Calculated properties

Q: What does harmonic transition-state theory on optB88-vdW//rev-vdW-DF2 give for the reaction MoH2Cp2* → MoH2(cyclo[CCHCHCHCH])(Cp)* + H* on Mo(321) precovered with 10.8 NH per nm² (1.67 nm² cell) (remark: the same calculation in rev-vdW-DF2 missed its lab check on clean surfaces' barriers; may be too fast, as any rise to the separated fragments isn't counted)?
A: The log10 of the reaction probability per collision from the gas (300 °C, if the layer doesn't block it) is -9.3.

Task: estimate the harmonic transition-state theory on r²SCAN+rVV10//rev-vdW-DF2 result for the reaction Ir(EtCp)(cod)* → Ir(cyclo[CCH2CH2CHCHCH2CH2CH])(EtCp)* + H* on Ir(111) precovered with 3.7 CO per nm² (1.61 nm² cell, cod: 1,5-cyclooctadiene) (remark: the same calculation in rev-vdW-DF2 missed its lab check on clean surfaces' barriers; any barrier to entering the layer is left out; may be too fast, as any rise to the separated fragments isn't counted).
Answer: log10 of the reaction probability per collision from the gas (300 °C, if the layer doesn't block it) 0.0

Q: What does harmonic transition-state theory on r²SCAN+rVV10//rev-vdW-DF2 give for the reaction Rh(EtCp)(chd)* → Rh(chd)* + (EtCp)* on Rh(111) precovered with 10.2 H per nm² (1.57 nm² cell, chd: 1,3-cyclohexadiene) (remark: the same calculation in rev-vdW-DF2 missed its lab check on clean surfaces' barriers; any barrier to entering the layer is left out; DFT didn't follow the whole path; the saddle is mainly another motion than the bond's breaking; the slab's lower magnetic state isn't used; may be too fast, as any rise to the separated fragments isn't counted)?
A: The log10 of the reaction probability per collision from the gas (300 °C, if the layer doesn't block it) is 0.0.

Task: estimate the harmonic transition-state theory on optB88-vdW//rev-vdW-DF2 result for AlCl3* dissociation to AlCl2* + Cl* on the (100) face of Al-terminated RuAl carrying 2.5 acetylacetonate per nm² (1.61 nm² cell, acac: acetylacetonate) (remark: the same calculation in rev-vdW-DF2 missed its lab check on clean surfaces' barriers; the saddle has no imaginary mode on a rigid slab; any barrier to entering the layer is left out; may be too fast, as any rise to the separated fragments isn't counted).
Answer: log10 of the reaction probability per collision from the gas (300 °C, if the layer doesn't block it) 0.0

Q: What does harmonic transition-state theory on RPBE//rev-vdW-DF2 give for the reaction Co(CO)3(NO)* → Co(CO)3* + NO* on Si-terminated CoSi2(111) precovered with 8.1 H per nm² (1.12 nm² cell) (remark: counts from the reactant's rearranged layer; the top may be too high, as its layer is in a higher form than the reactant's; any barrier to entering the layer is left out; DFT didn't follow the whole path; may be too fast, as any rise to the separated fragments isn't counted)?
A: The log10 of the reaction probability per collision from the gas (300 °C, if the layer doesn't block it) is -18.1.

Task: estimate the harmonic transition-state theory on r²SCAN+rVV10//rev-vdW-DF2 result for CH3CH(CH3)OH(ads) → CH3CH(CH2)OH(ads) + H(ads) on Ru(0001) with 1.3 nm⁻² of preadsorbed 2,4-dimethylpentadienyl (1.59 nm² cell, dmpd: 2,4-dimethylpentadienyl) (remark: the same calculation in rev-vdW-DF2 missed its lab check on clean surfaces' barriers; any barrier to entering the layer is left out; may be too fast, as any rise to the separated fragments isn't counted).
Answer: log10 of the reaction probability per collision from the gas (300 °C, if the layer doesn't block it) -0.9

Task: estimate the harmonic transition-state theory on RPBE//rev-vdW-DF2 result for Co(CH2CHCH2)(CO)3* → Co(CO)3* + CH2CHCH2* over CoSi(100) terminated by Co and Si, CH2CHCH2 precoverage 2.6 nm⁻² (supercell area of 1.56 nm²) (remark: any barrier to entering the layer is left out; may be too fast, as any rise to the separated fragments isn't counted).
Answer: log10 of the reaction probability per collision from the gas (300 °C, if the layer doesn't block it) -26.9

Q: What does harmonic transition-state theory on RPBE//rev-vdW-DF2 give for the reaction Rh(CH2CHCH2)(CO)2* → Rh(CH2CHCH2)(CO)* + CO* on Si-terminated MnP-type RhSi(011) (axes b < a < c) precovered with 3.8 N(CH3)2 per nm² (supercell area of 1.58 nm²) (remark: may be too fast, as any rise to the separated fragments isn't counted)?
A: The log10 of the reaction probability per collision from the gas (300 °C, if the layer doesn't block it) is -23.2.

Task: estimate the harmonic transition-state theory on rev-vdW-DF2 result for the reaction AlH3(N(CH3)3)* → AlH3* + N(CH3)3* on Al/Ir-terminated IrAl(110) precovered with 15.6 Ir per nm² (1.02 nm² cell) (remark: this method missed its lab check on clean surfaces' barriers; no saddle, and the path may rise further; may be too fast, as any rise to the separated fragments isn't counted).
Answer: log10 of the reaction probability per collision from the gas (300 °C) 0.0

Task: estimate the harmonic transition-state theory on optB88-vdW//rev-vdW-DF2 result for the reaction SiH2I2* → SiH2I* + I* on Si-terminated tetragonal WSi2(112) precovered with 14.5 Si per nm² (1.24 nm² cell) (remark: the same calculation in rev-vdW-DF2 missed its lab check on clean surfaces' barriers; the barrier may be far too high, as the path may not begin at the reactant's lowest pose; the search may have missed a lower arrangement of the layer).
Answer: log10 of the reaction probability per collision from the gas (300 °C) -0.3

Task: estimate the harmonic transition-state theory on RPBE//rev-vdW-DF2 result for the reaction Al(CH3CH(CH2)CH3)3* → Al(CH3CH(CH2)CH3)2* + CH3CH(CH2)CH3* on Al/Sc-terminated Al3Sc(111) precovered with 3.4 N(CH3)2 per nm² (2.03 nm² cell) (remark: the layer rearranges into a higher form than its reference, and a lower one may exist; the barrier may be far too high, as the top wasn't joined to the reactant; getting through the layer probably has a higher barrier; no saddle, as the path falls straight to the products; may be too fast, as any rise to the separated fragments isn't counted).
Answer: log10 of the reaction probability per collision from the gas (300 °C, if the layer doesn't block it) -39.0

Task: estimate the harmonic transition-state theory on r²SCAN+rVV10//rev-vdW-DF2 result for the reaction Si3H8* → SiH3SiHSiH3* + H* on Si-terminated TaSi2(10-12) precovered with 7.9 CH3O per nm² (supercell area of 1.53 nm²) (remark: the same calculation in rev-vdW-DF2 missed its lab check on clean surfaces' barriers; the layer has a lower arrangement that the search missed; the surface itself rearranges; counts from the reactant's rearranged layer; the top may be too high, as its layer is in a higher form than the reactant's; the search may have missed a lower arrangement of the layer; may include a further rebuilding of the surface; getting through the layer probably has a higher barrier; only an estimate, as no saddle converged; further bonds break past the saddle).
Answer: log10 of the reaction probability per collision from the gas (300 °C, if the layer doesn't block it) -15.3

Q: What does harmonic transition-state theory on optB88-vdW//rev-vdW-DF2 give for the reaction Ti(CH3CH(CH3)O)4* → Ti(CH3CH(CH3)O)3(CH3C(CH3)O)* + H* on Si-terminated C54-TiSi2(111) precovered with 7.7 CH3 per nm² (supercell area of 1.82 nm²) (remark: the same calculation in rev-vdW-DF2 missed its lab check on clean surfaces' barriers; the surface itself rearranges; a lower path may have been missed; may be too fast, as any rise to the separated fragments isn't counted)?
A: The log10 of the reaction probability per collision from the gas (300 °C, if the layer doesn't block it) is -13.9.

Task: estimate the harmonic transition-state theory on optB88-vdW//rev-vdW-DF2 result for the reaction Cu(P(CH3)3)(Cp)* → Cu(P(CH3)3)* + (Cp)* on Al-terminated θ-CuAl2(001) precovered with 3.3 (Cp) per nm² (supercell area of 1.83 nm²) (remark: the same calculation in rev-vdW-DF2 missed its lab check on clean surfaces' barriers; the barrier may be far too high, as the path may not begin at the reactant's lowest pose; the surface itself rearranges; the layer rearranges into a higher form than its reference, and a lower one may exist; the search may have missed a lower arrangement of the layer; any barrier to entering the layer is left out; may be too fast, as any rise to the separated fragments isn't counted).
Answer: log10 of the reaction probability per collision from the gas (300 °C, if the layer doesn't block it) -1.7

Q: What does harmonic transition-state theory on rev-vdW-DF2 give for the dissociation of adsorbed HCl into adsorbed Cl and H on the Al-terminated Al3Ta(110) surface precovered with 9.3 C per nm² (supercell area of 1.4 nm²) (remark: this method missed its lab check on clean surfaces' barriers; the layer has a lower arrangement that the search missed; the barrier may be far too high, as the path may not begin at the reactant's lowest pose; the surface itself rearranges; the layer rearranges into a higher form than its reference, and a lower one may exist; the search may have missed a lower arrangement of the layer; may include a further rebuilding of the surface; any barrier to entering the layer is left out)?
A: The log10 of the reaction probability per collision from the gas (300 °C, if the layer doesn't block it) is -2.8.

Task: estimate the harmonic transition-state theory on RPBE//rev-vdW-DF2 result for decomposition of SiH2Cl2* to SiH2Cl* + Cl* on Ni/Si-terminated NiSi(111) preloaded with 1.9 (EtCp)/nm² (supercell area of 1.54 nm²) (remark: any barrier to entering the layer is left out; only an estimate, as no saddle converged).
Answer: log10 of the reaction probability per collision from the gas (300 °C, if the layer doesn't block it) -8.5